Relaxed structures from a DFT study of these cases:
- an O vacancy with added H near the interface of amorphous HfO2 on amorphous Al2O3
- an O vacancy near the interface of amorphous HfO2 on amorphous Al2O3

They can include metastable forms and reference structures, such as a clean host or a free molecule. Learned potentials proposed many of the starting structures, and made any amorphous part.

A periodic cell (Al52HHf40O157, charge -1), relaxed in HSE06:
250
Lattice="11 0 0 0 11 0 0 0 23.3476" pbc="T T T"
Al 3.326 7.177 0.004
O 0.77 4.535 0.137
Hf 0.06 6.569 0.247
Hf 1.205 9.52 0.33
Hf 4.71 2.316 0.429
O 2.42 0.191 0.494
O 9.683 3.088 0.496
O 3.777 5.466 0.507
O 7.15 7.284 0.609
Hf 8.177 1.852 0.804
Hf 4.535 10.009 0.947
O 1.765 7.624 1.137
Hf 8.082 8.966 1.096
O 10.056 8.228 1.156
O 4.441 7.827 1.316
O 8.6 10.995 1.465
O 1.005 1.957 1.649
O 7.473 4.989 1.567
O 6.318 9.841 1.807
Hf 5.355 5.821 1.855
O 4.396 1.149 1.973
O 5.064 3.761 1.952
O 10.192 5.642 1.998
Hf 0.083 3.777 2.139
O 0.868 9.874 2.323
O 7.036 1.757 2.579
O 3.416 9.933 2.586
Hf 2.348 0.726 2.719
O 1.642 4.418 3.038
Hf 2.913 7.992 3.04
Hf 10.665 8.34 3.161
O 8.429 9.037 3.172
Hf 8.435 5.258 3.302
O 3.907 6.264 3.305
Hf 7.37 10.903 3.394
O 9.539 3.479 3.498
O 6.616 6.461 3.489
Hf 5.298 2.624 3.659
O 1.196 7.203 3.661
O 3.501 1.794 4.113
O 9.404 6.942 4.175
O 7.096 3.97 4.323
O 8.966 0.592 4.447
O 1.24 0.893 4.379
O 4.511 4.21 4.615
Hf 2.601 5.151 4.613
Hf 7.466 7.913 4.747
O 6.404 9.74 4.78
O 3.24 8.567 4.897
O 10.723 9.179 4.948
Hf 8.382 2.522 5.049
O 6.464 1.532 5.1
Hf 10.765 0.121 5.434
O 1.907 3.487 5.542
Hf 5.697 5.539 5.659
O 7.725 6.044 5.804
O 5.754 7.569 5.847
O 1.248 6.017 6.003
O 4.188 0.234 6.082
Hf 2.635 1.605 6.056
O 9.999 5.02 6.122
Hf 10.42 7.123 6.137
Hf 4.629 9.243 6.051
O 10.278 2.091 6.161
O 8.604 8.5 6.28
O 3.77 5.912 6.382
O 1.413 0.012 6.724
O 8.063 3.127 6.918
O 4.342 2.77 7.029
Hf 0.597 4.035 6.974
Hf 5.622 1.18 7.238
O 0.859 8.204 7.232
O 9.882 10.638 7.357
O 7.682 0.769 7.503
O 6.211 4.961 7.524
Hf 8.396 5.065 7.523
Hf 2.426 6.912 7.59
Hf 7.919 9.784 7.595
O 5.869 10.037 7.704
O 1.626 2.349 7.799
O 3.651 8.624 7.823
O 9.679 6.776 7.965
Hf 9.394 1.74 8.059
O 1.664 5.123 8.268
Hf 0.657 9.944 8.294
O 10.049 3.725 8.414
O 3.919 0.695 8.677
Hf 4.852 3.985 8.67
O 5.974 2.322 8.976
O 0.016 0.82 9.325
O 4.119 5.887 9.36
O 8.322 9.223 9.379
Hf 4.248 9.798 9.443
O 8.277 5.353 9.545
Hf 2.244 1.548 9.569
O 3.143 3.44 9.699
O 1.817 7.143 9.7
O 2.113 10.293 9.683
O 10.8 8.877 9.769
O 8.796 2.052 9.956
Hf 9.556 7.266 10.047
O 5.78 8.414 10.075
Hf 2.192 5.207 10.234
Hf 9.434 3.944 10.492
O 5.796 10.874 10.505
O 0.61 4.051 10.609
Hf 5.588 1.832 10.91
O 5.569 3.954 10.85
Hf 4.644 7.022 10.936
H 10.048 5.748 11.111
O 3.465 8.674 11.063
Hf 7.258 9.583 11.078
O 3.701 1.467 11.244
Hf 1.25 8.614 11.242
Hf 10.239 0.775 11.257
O 1.276 1.545 11.513
O 8.333 7.824 11.498
O 8.287 0.23 11.794
O 3.145 5.987 11.976
O 10.113 2.631 12.058
O 8.225 4.374 12.095
Al 6.508 4.658 12.129
O 6.182 6.417 12.109
O 0.047 10.094 12.12
Al 0.768 3.268 12.206
Al 2.716 1.277 12.726
O 6.527 2.102 12.693
Al 10.742 6.453 12.701
Al 7.498 7.306 13.017
O 1.199 7.496 13.042
O 6.848 9.067 13.028
O 0.51 4.854 13.106
Al 8.196 1.343 13.312
O 2.149 2.974 13.336
O 2.15 10.629 13.333
O 4.305 0.72 13.626
O 9.035 6.357 13.586
Al 2.751 6.686 13.639
O 9.883 0.735 13.696
O 6.595 4.547 13.921
Al 0.389 10.688 13.899
Al 8.402 4.55 13.987
O 3.625 8.268 13.98
Al 5.69 1.583 14.198
O 8.683 2.813 14.308
Al 3.614 10.107 14.269
O 7.072 0.494 14.52
O 4.398 5.897 14.466
Al 1.494 4.141 14.666
Al 6.863 9.731 14.671
O 6.757 7.302 14.78
Al 10.252 2.119 14.948
O 0.869 1.232 14.969
Al 4.922 7.564 15.019
O 1.994 5.849 15.082
Al 5.378 4.629 15.159
O 10.841 9.657 15.235
O 5.219 9.555 15.333
O 5.244 2.795 15.435
O 10.845 3.822 15.38
O 8.249 9.183 15.625
O 8.445 5.208 15.819
O 3.165 10.908 15.8
Al 8.229 7.303 15.885
Al 2.229 1.401 16.044
O 2.426 3.246 15.976
O 9.996 7.087 16.221
O 9.651 1.218 16.342
Al 10.262 5.201 16.446
Al 9.347 10.421 16.355
Al 0.069 8.462 16.506
O 4.322 7.354 16.676
Al 2.298 6.277 16.808
O 5.859 4.912 16.895
Al 4.387 10.339 17.015
Al 5.533 2.402 17.199
O 1.641 7.939 17.154
Al 7.642 4.694 17.343
O 7.269 2.876 17.389
O 0.75 5.522 17.357
O 5.374 0.726 17.465
O 7.38 7.176 17.488
Al 8.523 1.664 17.576
O 10.364 9.7 17.644
O 8.033 10.987 17.615
O 2.524 1.598 17.752
Al 2.551 3.432 17.77
Al 5.634 7.63 17.801
O 3.21 5.203 17.909
O 9.62 4.414 17.963
O 5.524 9.337 18.037
O 2.97 10.101 18.19
O 4.426 3.194 18.422
Al 4.918 5.003 18.462
Al 2.133 8.688 18.681
Al 6.843 10.308 18.679
O 1.192 3.565 18.952
Al 0.178 5.061 19.029
O 9.154 2.074 19.139
O 7.638 5.155 19.081
Al 2.708 0.538 19.238
O 5.337 6.604 19.172
Al 10.711 10.397 19.235
Al 8.02 7.016 19.27
O 0.877 0.658 19.535
O 9.733 6.936 19.524
O 7.639 8.908 19.495
Al 8.839 3.865 19.587
O 0.705 9.017 19.684
O 3.076 7.946 19.937
O 1.129 6.282 19.957
O 6.725 0.457 20.106
Al 1.022 2.324 20.192
O 2.77 2.01 20.293
O 5.369 4.465 20.269
Al 3.991 3.237 20.382
O 9.474 10.806 20.395
Al 8.286 1.302 20.532
O 10.286 4.253 20.548
Al 0.025 7.585 20.46
O 3.806 10.669 20.523
Al 2.707 6.336 20.769
O 7.856 3.065 20.856
Al 5.747 6.122 20.974
O 7.276 7.026 20.993
O 2.998 4.56 21.106
Al 3.999 8.915 21.132
Al 5.3 0.34 21.25
Al 7.261 8.764 21.202
O 5.086 2.277 21.412
O 5.674 9.405 21.549
Al 6.405 3.519 21.637
O 4.34 6.991 21.702
O 0.497 2.436 21.897
Al 9.549 10.652 22.139
O 0.085 8.107 22.171
O 8.49 1.038 22.306
Al 10.39 3.893 22.35
O 6.422 5.13 22.391
O 1.957 6.369 22.413
O 8.396 9.339 22.436
O 9.457 5.56 22.719
O 3.143 8.989 22.768
Al 2.522 4.592 22.882
O 0.085 10.97 22.879
O 5.191 0.428 23.022
O 2.845 2.832 23.213
Al 1.366 1.583 23.264
O 6.638 2.753 23.288
Al 7.792 5.759 23.324

A periodic cell (Al52Hf40O158), relaxed in r2SCAN:
250
Lattice="11 0 0 0 11 0 0 0 23.3476" pbc="T T T"
Al 3.344 7.181 0.032
O 0.789 4.537 0.135
Hf 0.074 6.573 0.245
Hf 1.242 9.525 0.325
Hf 4.748 2.307 0.44
O 2.468 0.19 0.514
O 9.706 3.099 0.494
O 3.789 5.482 0.546
O 7.081 7.296 0.612
Hf 8.207 1.859 0.816
Hf 4.538 10.009 1.012
Hf 8.054 8.968 1.115
O 1.745 7.63 1.183
O 9.987 8.186 1.16
O 4.439 7.849 1.355
O 7.5 5.011 1.514
O 8.579 10.982 1.475
O 1.022 1.956 1.651
O 5.097 3.785 1.945
Hf 5.39 5.868 1.858
O 4.439 1.16 2.011
O 10.229 5.648 1.994
O 6.292 9.824 1.955
Hf 0.114 3.777 2.123
O 0.846 9.871 2.31
O 7.078 1.788 2.611
Hf 2.38 0.766 2.743
O 3.405 9.946 2.655
O 1.68 4.423 3.032
Hf 2.891 7.999 3.103
Hf 10.669 8.345 3.126
Hf 8.457 5.273 3.225
O 8.448 9.048 3.194
O 3.923 6.294 3.347
Hf 7.39 10.926 3.437
O 9.562 3.482 3.459
O 6.663 6.496 3.473
Hf 5.292 2.659 3.641
O 1.166 7.181 3.723
O 3.482 1.879 4.112
O 9.403 6.924 4.166
O 7.128 4.032 4.309
O 9.01 0.661 4.399
O 1.251 0.916 4.38
O 4.532 4.246 4.631
Hf 2.608 5.136 4.617
Hf 7.513 7.928 4.765
O 10.741 9.197 4.921
Hf 8.398 2.584 4.996
O 3.151 8.543 4.978
O 6.462 1.585 5.085
O 6.763 9.861 5.135
Hf 10.764 0.134 5.38
O 1.904 3.472 5.552
Hf 5.666 5.582 5.698
O 5.709 7.646 5.758
O 4.197 0.19 5.878
O 7.672 6.109 5.892
Hf 2.641 1.589 6.111
O 9.969 4.984 6.066
O 1.263 5.965 6.055
Hf 10.461 7.093 6.052
O 10.265 2.121 6.174
Hf 4.499 9.211 6.208
O 8.718 8.438 6.292
O 3.78 5.929 6.449
O 1.369 0.003 6.717
O 8.067 3.17 6.884
O 4.271 2.795 6.957
Hf 0.596 4.04 6.966
Hf 5.582 1.184 7.08
O 0.859 8.173 7.232
Hf 7.801 9.849 7.332
O 9.817 10.684 7.3
O 7.647 0.835 7.462
Hf 8.375 5.081 7.475
O 6.175 4.935 7.567
Hf 2.422 6.885 7.661
O 5.775 10.122 7.717
O 1.53 2.355 7.807
O 9.716 6.733 7.888
O 3.59 8.621 7.934
Hf 9.37 1.776 7.994
Hf 0.552 9.9 8.201
O 3.666 0.696 8.321
O 1.682 5.056 8.339
O 10.067 3.743 8.456
Hf 4.784 3.918 8.668
O 5.877 2.276 8.813
O 8.159 9.188 9.166
O 10.803 0.915 9.396
O 4.117 5.826 9.417
Hf 2.174 1.483 9.536
O 8.333 5.527 9.538
Hf 4.165 10.095 9.566
O 1.925 10.281 9.595
O 1.873 7.102 9.746
O 8.388 2.412 9.813
Hf 9.26 7.453 9.78
O 10.714 8.9 9.756
O 3.1 3.326 9.856
O 5.61 8.611 10.163
O 5.991 0.087 10.254
Hf 2.196 5.104 10.308
Hf 9.402 4.059 10.442
Hf 6.626 1.929 10.653
O 5.762 3.849 10.77
O 3.671 0.682 10.861
O 0.431 4.396 10.874
Hf 4.466 7.141 10.897
Hf 7.195 9.653 10.976
O 3.282 8.786 11.131
O 10.505 6.898 11.244
Hf 1.187 8.457 11.199
O 8.048 7.834 11.337
Hf 10.426 0.683 11.383
O 8.289 0.403 11.627
O 1.383 1.394 11.607
O 10.056 2.621 11.909
O 8.206 4.573 12.03
O 3.074 6.025 11.986
Al 6.454 4.738 12.124
O 5.98 6.466 12.091
O 0.03 9.943 12.185
Al 2.847 0.663 12.378
Al 0.314 3.727 12.516
O 6.614 2.107 12.704
Al 7.279 7.47 12.946
Al 10.425 6.689 13
O 6.752 9.225 12.951
O 1.083 7.392 13.083
O 1.806 3.681 13.327
Al 8.235 1.298 13.351
O 10.325 4.966 13.382
O 2.158 10.346 13.36
O 4.283 0.596 13.504
O 9.958 0.684 13.648
Al 2.676 6.603 13.668
O 8.845 7.071 13.755
Al 8.545 4.465 13.917
O 6.68 4.565 13.903
O 3.588 8.147 14.019
Al 0.444 10.599 13.959
Al 5.672 1.497 14.084
O 8.805 2.748 14.283
Al 3.638 9.981 14.335
O 7.075 0.448 14.502
O 4.356 5.737 14.474
O 6.613 7.411 14.734
Al 6.819 9.676 14.687
O 0.977 1.21 14.914
Al 10.354 2.061 14.992
Al 1.619 4.119 14.985
Al 4.852 7.404 15.026
Al 5.425 4.516 15.124
O 1.955 5.866 15.169
O 5.172 9.557 15.348
O 10.867 9.619 15.29
O 5.3 2.689 15.375
O 10.976 3.709 15.549
Al 8.317 7.278 15.63
O 8.239 9.177 15.617
O 8.541 5.185 15.693
O 3.184 10.873 15.809
O 2.633 3.174 16.04
Al 2.286 1.35 16.073
O 10.069 7.052 16.186
O 9.715 1.147 16.34
Al 10.328 5.2 16.448
Al 9.335 10.361 16.403
Al 0.102 8.422 16.567
O 4.287 7.259 16.696
O 5.885 4.863 16.851
Al 2.392 6.298 16.898
Al 4.418 10.307 17.024
Al 5.615 2.353 17.169
O 1.682 7.942 17.207
O 7.342 2.881 17.332
Al 7.696 4.774 17.28
O 0.813 5.518 17.391
O 7.446 7.052 17.363
O 5.436 0.676 17.502
Al 8.581 1.659 17.561
O 8.058 10.987 17.627
Al 5.702 7.562 17.736
O 10.359 9.645 17.691
O 2.533 1.543 17.787
Al 2.647 3.368 17.856
O 9.629 4.448 17.944
O 3.26 5.159 17.994
O 5.564 9.267 17.977
O 3.028 10.085 18.223
O 4.503 3.132 18.413
Al 4.997 4.95 18.471
Al 6.826 10.308 18.65
Al 2.174 8.687 18.724
O 1.213 3.537 18.955
Al 0.212 5.045 19.041
O 9.199 2.062 19.134
O 7.636 5.135 19.064
O 5.423 6.583 19.147
Al 8.042 6.997 19.231
Al 2.739 0.508 19.283
Al 10.73 10.37 19.266
O 9.756 6.946 19.514
O 7.633 8.871 19.45
O 0.901 0.628 19.574
Al 8.843 3.856 19.563
O 0.748 9.009 19.724
O 3.123 7.915 19.949
O 1.144 6.263 19.995
O 6.747 0.433 20.113
Al 1.033 2.304 20.201
O 2.795 2.009 20.3
O 5.382 4.446 20.274
Al 4.02 3.223 20.429
O 9.482 10.775 20.412
Al 8.312 1.285 20.529
O 10.289 4.249 20.536
Al 0.04 7.577 20.478
O 3.825 10.654 20.571
O 7.866 3.046 20.837
Al 2.732 6.317 20.787
Al 5.78 6.118 20.964
O 7.331 7.005 21.013
O 3.021 4.545 21.144
Al 7.302 8.752 21.18
Al 4.039 8.886 21.156
Al 5.342 0.305 21.285
O 5.109 2.253 21.453
O 5.714 9.387 21.545
Al 6.434 3.504 21.646
O 4.379 6.98 21.72
O 0.521 2.438 21.905
O 0.104 8.132 22.191
Al 9.569 10.641 22.163
O 8.52 1.04 22.316
Al 10.406 3.897 22.338
O 6.426 5.118 22.381
O 1.984 6.383 22.435
O 8.403 9.331 22.454
O 9.474 5.579 22.706
O 3.168 8.979 22.792
Al 2.548 4.591 22.914
O 0.115 10.982 22.893
O 5.257 0.395 23.072
O 2.877 2.826 23.241
Al 1.391 1.574 23.267
O 6.674 2.757 23.304
Al 7.79 5.809 23.265
